O adatom on fcc Ir(100), one per surface cell, 118 Å² surface cell | r²SCAN | mean Ir-O bond length at the interface with the substrate, added-atom bonds only 1.91 angstrom